Computed values

HSE06 on r2SCAN geometries gives a Ga atom (neighbours O at 1.84, 1.84 and 1.94 Å; H at 1.54 Å; nearest metal Ga at 3.04 Å; 1.54 Å from the defect) at an O vacancy holding two H (charge 0; as two H on metals; the missing O was bonded to 2 In and 1 Ga; nearest metals In at 2.0 Å, Ga at 2.0 Å, In at 2.9 Å, Ga at 3.6 Å and Ga at 3.9 Å) in amorphous InGaZnO4 (a-InGaZnO4) (remark: such values missed their lab check; a learned potential made the glass; includes a lasting rearrangement of the glass) a ⁷¹Ga QCC (C_Q) of -26.5 MHz and a quadrupolar asymmetry parameter η_Q of 0.54.